DFT results

Compound & Space group & Theory & Result \\
\hline
K$_{2}$AcUS$_{4}$ & P2/m, No. 10 & r2SCAN+rVV10 & magnetic moment per atom 0.4 Bohr magnetons per atom \\
C$_{7}$H$_{14}$Cl$_{2}$O$_{3}$ & Pmn2$_{1}$, No. 31 & r2SCAN+rVV10 & electron DOS effective mass 6.9 m_0; conduction band effective density of states N$_{c}$ at room temperature 4.5e+20 per cm³; energy separation to the next conduction band 0.00 eV; valence-band hole effective mass 2.1 m_0; valence-band density-of-states effective mass 7.9 m_0; N$_{v}$ at room temperature 5.6e+20 per cm³ \\
YbP (ytterbium monophosphide) & Fm$\bar{3}$m, No. 225 & r²SCAN & 400–700 nm absorption cross section per volume of a sphere in water in the small-particle limit 23 μm²/μm³; 700–1350 nm absorption cross section per volume of a sphere in water in the small-particle limit 15 μm²/μm³ \\
Nb2Cu3Zn & P63/mmc & r²SCAN & mean Bader charge on niobium atoms 0.84 e; mean Bader charge on copper atoms -0.48 e; mean Bader charge on zinc atoms -0.24 e \\
Nb$_{2}$PdSi$_{2}$ & C2/m, No. 12 & r²SCAN & imaginary part of the interband dielectric function at 0.5 eV 66; imaginary part of the interband dielectric function at 0.75 eV 48; imaginary part of the interband dielectric function at 1 eV 37; imaginary part of the interband dielectric function at 1.25 eV 29; imaginary part of the interband dielectric function at 1.5 eV 28; imaginary part of the interband dielectric function at 2 eV 22 \\
Co$_{3}$Ir & I4/mmm, No. 139 & r²SCAN & density of states at the Fermi energy including spin-orbit interaction 0.75 per eV per atom; atomisation energy per atom including spin-orbit effects 5.05 eV per atom \\
LuAg$_{2}$ & I4/mmm, No. 139 & r²SCAN & real part ε$_{1}$ of the complex permittivity for 633 nm light 0.47; absorptive part ε$_{2}$ of the complex permittivity for 633 nm light 13 \\
Sn$_{3}$PS$_{4}$Cl$_{3}$ & R3, No. 146 & r2SCAN+rVV10 & formation energy -0.7 eV per atom \\
K3NaCr2Cl9 & P-3m1 & r2SCAN+U+rVV10 & average volume per atom 24 Å³ per atom \\
Yb$_{2}$Zr$_{4}$O$_{11}$ & Cm, No. 8 & r²SCAN & average Bader volume per Yb atom 12.0 Å3; average Bader volume per Zr atom 9.9 Å3; average Bader volume per O atom 12.8 Å3 \\
TiTaB$_{3}$ & Cmcm, No. 63 & r²SCAN & 44 component of the elastic stiffness tensor in Voigt notation 255 GPa; 55 component of the elastic stiffness tensor in Voigt notation 268 GPa; 66 component of the elastic stiffness tensor in Voigt notation 259 GPa \\
KPb$_{2}$NpCl$_{8}$ & P2/m, No. 10 & r2SCAN+rVV10 & formation energy -1.9 eV per atom \\